Calculated properties

With r2SCAN meta-GGA, we obtain for CuAgSb2O4 [Pmn21] (remark: doubtful: the gap is so narrow that the bands may be inverted) a conduction-band effective mass of 0.75 m_0.